Simulation summary

rhombohedral GaVF6 [R-3] / r2SCAN+U / ∂E_g/∂p: 7.4 meV/GPa / computed V(dE_g/dV): -0.23 eV / computed dE_g^dir/d ln V: 0.12 eV / d(log moment)/d(log volume): -0.01 / bulk modulus under hydrostatic loading: 31.4 GPa
Cr5O2(PO4)2 [P-1] / r2SCAN+U / ∂E_g/∂p: -121 meV/GPa / computed V(dE_g/dV): 5.23 eV / computed dE_g^dir/d ln V: 5.23 eV / d(log moment)/d(log volume): 0.17 / bulk modulus under hydrostatic loading: 43.1 GPa
rhombohedral Mg2TaVO6 [R3] / r2SCAN+U / ∂E_g/∂p: -5.5 meV/GPa / computed V(dE_g/dV): 1.03 eV / computed dE_g^dir/d ln V: 0.91 eV / d(log moment)/d(log volume): 0.14 / bulk modulus under hydrostatic loading: 189 GPa
monoclinic BaLa2F8 [C2/m] / DFT (r2SCAN) / ∂E_g/∂p: 34.1 meV/GPa / computed V(dE_g/dV): -2.36 eV / computed dE_g^dir/d ln V: -2.20 eV / bulk modulus under hydrostatic loading: 69.4 GPa